## bare amorphous Al2O3, etch step NF3(g) → 2 F (each on 1 Al) + NF (on 2 Al and 2 O), with the surface's Al-O formed, and Al-O parted (NF3 breaking its N-F bond), 1.11 nm² cell
transition-state theory on RPBE//r2SCAN+rVV10 results
remark: not checked against measurements; one patch of a glass that a learned potential made
log10 of the forward rate per vacant site (s⁻¹) from the gas at a reactant partial pressure of 1 Torr and 25 °C: 0.1
log10 of the forward rate per vacant site (s⁻¹) from the gas at a reactant partial pressure of 1 Torr and 250 °C: 0.7
log10 of the forward rate per vacant site (s⁻¹) from the gas at a reactant partial pressure of 1 Torr and 600 °C: 1.2

## a-HfO2 surface, F surface density 6.7 nm⁻², ligand transfer F* + GaCl3 → Cl* + GaFCl2, which hands Cl to a top Hf atom (originally bonded to 5 F and 1 O), 1.19 nm² supercell
transition-state theory on rev-vdW-DF2//r2SCAN+rVV10 results
remark: r2SCAN+rVV10 missed its lab check on barriers; a higher saddle may lie on the way; a lower path may exist; one patch of a glass that a learned potential made; the barrier may be largely the molecule's release from another site; the products lie above the transition state; the surface is metastable, as it has a lower form
base-10 logarithm of the forward rate per unoccupied site in s⁻¹, from the gas at 1 Torr, 250 °C: 3.5
base-10 logarithm of the forward rate per unoccupied site in s⁻¹, from the gas at 1 Torr, 350 °C: 2.9
log10(k/s⁻¹) from the adsorbed state at 150 °C: 3.2
log10(k/s⁻¹) from the adsorbed state at 250 °C: 4.9
log10(k/s⁻¹) from the adsorbed state at 350 °C: 6.0

## diamond(111) with a full monolayer of H on the top C atoms, one each, etch step (*C)2CH2 + H(g) → (*C)CH3 + *C• (H• breaking the C-C back bond; once the site has reacted with 1 H2), 0.88 nm² supercell
transition-state theory on ωB97M-V//r2SCAN+rVV10 results
remark: r2SCAN+rVV10 missed its lab check on barriers; semilocal DFT tends to lower or remove radicals' barriers
base-10 logarithm of the forward rate per unoccupied site in s⁻¹, from the gas at 1 Torr, 25 °C: -16.5
base-10 logarithm of the forward rate per unoccupied site in s⁻¹, from the gas at 1 Torr, 250 °C: -7.2
base-10 logarithm of the forward rate per unoccupied site in s⁻¹, from the gas at 1 Torr, 600 °C: -2.3

## otherwise bare AlN(10-10) surface, reaction NH3(g) + Cl* → NH2* + HCl(g) (exchange with a surface group; the molecule's H atom bonds to the surface group's Cl atom, and the rest of the molecule stays on the surface) at a surface Al atom, H on an adjacent N atom, 1.23 nm² surface cell
transition-state theory on r2SCAN+rVV10 results
remark: not checked against measurements; a higher saddle may lie on the way; the barrier may be largely the molecule's release from another site; the products lie above the transition state
log10 of the gas-surface reaction rate per available site (s⁻¹) at a reactant partial pressure of 1 Torr and 1100 °C: -0.5
log10 of the gas-surface reaction rate per available site (s⁻¹) at a reactant partial pressure of 1 Torr and 1350 °C: 0.1
log10 of the gas-surface reaction rate per available site (s⁻¹) at a reactant partial pressure of 1 Torr and 1600 °C: 0.5
log10(k/s⁻¹) from the adsorbed state at 1100 °C: 2.8
log10(k/s⁻¹) from the adsorbed state at 1350 °C: 4.5
log10(k/s⁻¹) from the adsorbed state at 1600 °C: 5.7

## bare tetragonal SrTiO3(001), SrO-ended, etch step CH3F(g) → CH3 (on 1 O) + F (on 2 Sr), with the surface's Ti-O parted (CH3F breaking its C-F bond), 1.21 nm² cell
transition-state theory on HSE06-D3(BJ)//r2SCAN+rVV10 results
remark: not checked against measurements
base-10 logarithm of the forward rate per unoccupied site in s⁻¹, from the gas at 1 Torr, 25 °C: -27.1
base-10 logarithm of the forward rate per unoccupied site in s⁻¹, from the gas at 1 Torr, 250 °C: -14.5
base-10 logarithm of the forward rate per unoccupied site in s⁻¹, from the gas at 1 Torr, 600 °C: -7.5
log10(k/s⁻¹) from the adsorbed state at 25 °C: -23.9
log10(k/s⁻¹) from the adsorbed state at 250 °C: -8.4
log10(k/s⁻¹) from the adsorbed state at 600 °C: -0.1

## clean Ge(001)-2×1, reaction SbH3(g) → SbH2* + H* (dissociative adsorption) at the two atoms of one dimer (bare Ge and bare Ge), 2.56 nm² cell
transition-state theory on r2SCAN+rVV10 results
remark: this method missed its lab check on barriers; a barrierless path may exist
log10 of the rate in s⁻¹ per unoccupied site for gas-phase reactant at 1 Torr crossing the barrier at 300 °C: 3.8
log10 of the rate in s⁻¹ per unoccupied site for gas-phase reactant at 1 Torr crossing the barrier at 400 °C: 3.6
log10 of the rate in s⁻¹ per unoccupied site for gas-phase reactant at 1 Torr crossing the barrier at 500 °C: 3.5
log10(k/s⁻¹) from the adsorbed state at 300 °C: 7.3
log10(k/s⁻¹) from the adsorbed state at 400 °C: 8.0
log10(k/s⁻¹) from the adsorbed state at 500 °C: 8.6

## H/Si0.5Ge0.5(100)-(2×1) at a coverage of one H on each dimer atom, etch step (*Ge)(*Si)Ge(OH)2 + H2O(g) → (*Si)Ge(OH)3 + *GeH (H2O breaking the Ge-Ge back bond; once the site has reacted with 1 H2O), the Ge whose 2.44 Å bond is severed, initially bonded to O (1.79, 1.80 Å), Si (2.40 Å) and Ge (2.44 Å), simulation cell of 1.22 nm²
transition-state theory on rev-vdW-DF2//r2SCAN+rVV10 results
remark: r2SCAN+rVV10 missed its lab check on barriers; one random arrangement of the alloy
log10 of the forward rate per vacant site (s⁻¹) from the gas at a reactant partial pressure of 1 Torr and 25 °C: -16.4
log10 of the forward rate per vacant site (s⁻¹) from the gas at a reactant partial pressure of 1 Torr and 250 °C: -8.4
log10 of the forward rate per vacant site (s⁻¹) from the gas at a reactant partial pressure of 1 Torr and 600 °C: -4.0
log10(k/s⁻¹) for barrier crossing from the adsorbed state at 25 °C: -12.9
log10(k/s⁻¹) for barrier crossing from the adsorbed state at 250 °C: -2.0
log10(k/s⁻¹) for barrier crossing from the adsorbed state at 600 °C: 3.8

## five-coordinate site of ScF3(100), ligand transfer F* + SiCl3(CH3) → Cl* + SiFCl2(CH3), which hands Cl to a top Sc atom (originally bonded to 5 F), 1.62 nm² supercell
transition-state theory on RPBE//r2SCAN+rVV10 results
remark: r2SCAN+rVV10 missed its lab check on barriers; the barrier may be largely the molecule's release from another site; this method's largest rise lies between other states
base-10 logarithm of the forward rate per unoccupied site in s⁻¹, from the gas at 1 Torr, 150 °C: -8.8
base-10 logarithm of the forward rate per unoccupied site in s⁻¹, from the gas at 1 Torr, 250 °C: -7.1
base-10 logarithm of the forward rate per unoccupied site in s⁻¹, from the gas at 1 Torr, 350 °C: -5.9

## H-passivated Si(001)-2×1, reaction GeH3SiH3(g) + H* → SiH3* + GeH4(g) (exchange with a surface group; the molecule's Si atom gives one of its own H atoms to the leaving group, and takes the surface's) at a surface Si atom, cell area 2.36 nm²
transition-state theory on r2SCAN+rVV10 results
remark: not checked against measurements; a lower path may exist
log10 of the gas-surface reaction rate per available site (s⁻¹) at a reactant partial pressure of 1 Torr and 400 °C: -10.5
log10 of the gas-surface reaction rate per available site (s⁻¹) at a reactant partial pressure of 1 Torr and 600 °C: -7.4
log10 of the gas-surface reaction rate per available site (s⁻¹) at a reactant partial pressure of 1 Torr and 800 °C: -5.5
log10 of the gas-surface reaction rate per available site (s⁻¹) at a reactant partial pressure of 1 Torr and 1000 °C: -4.1
log10(k/s⁻¹) from the adsorbed state at 400 °C: -1.9
log10(k/s⁻¹) from the adsorbed state at 600 °C: 1.5

## pristine GaAs(110) surface, reaction N2H4 → NHNH2* + H* (dissociative adsorption), 1.35 nm² supercell
transition-state theory on rev-vdW-DF2//r2SCAN+rVV10 results
remark: r2SCAN+rVV10 missed its lab check on barriers
log10 of the rate in s⁻¹ per unoccupied site for gas-phase reactant at 1 Torr crossing the barrier at 300 °C: -3.2
log10 of the rate in s⁻¹ per unoccupied site for gas-phase reactant at 1 Torr crossing the barrier at 400 °C: -2.6
log10(k/s⁻¹) from the adsorbed state at 100 °C: -9.5
log10(k/s⁻¹) from the adsorbed state at 200 °C: -5.0
log10(k/s⁻¹) from the adsorbed state at 300 °C: -2.0
log10(k/s⁻¹) from the adsorbed state at 400 °C: 0.0

## H/InN(0001), with the reaction site excluded from the H coverage, reaction NH3(g) + C2H5* → NH2* + C2H6(g) (exchange with a surface group; the molecule's H atom bonds to the surface group's C atom, and the rest of the molecule stays on the surface) at a surface In atom, θ(H) = 3/4, H adsorbed on a neighbouring In atom, in-plane cell area 1.30 nm²
transition-state theory on r2SCAN+rVV10 results
remark: not checked against measurements
log10 of the rate in s⁻¹ per unoccupied site for gas-phase reactant at 1 Torr crossing the barrier at 550 °C: 3.3
log10 of the rate in s⁻¹ per unoccupied site for gas-phase reactant at 1 Torr crossing the barrier at 700 °C: 3.2
log10(k/s⁻¹) from the adsorbed state at 400 °C: 2.4
log10(k/s⁻¹) from the adsorbed state at 550 °C: 4.2
log10(k/s⁻¹) from the adsorbed state at 700 °C: 5.4

## bare monoclinic WO3(001), etch step CH2F2(g) → CH2F (on 1 O) + F (on 1 W) (CH2F2 breaking its C-F bond), 1.08 nm² cell
transition-state theory on HSE06-D3(BJ)//r2SCAN+rVV10 results
remark: not checked against measurements
base-10 logarithm of the forward rate per unoccupied site in s⁻¹, from the gas at 1 Torr, 25 °C: -22.8
base-10 logarithm of the forward rate per unoccupied site in s⁻¹, from the gas at 1 Torr, 250 °C: -12.7
base-10 logarithm of the forward rate per unoccupied site in s⁻¹, from the gas at 1 Torr, 600 °C: -7.1
log10(k/s⁻¹) from the adsorbed state at 25 °C: -18.9
log10(k/s⁻¹) from the adsorbed state at 250 °C: -5.8
log10(k/s⁻¹) from the adsorbed state at 600 °C: 1.2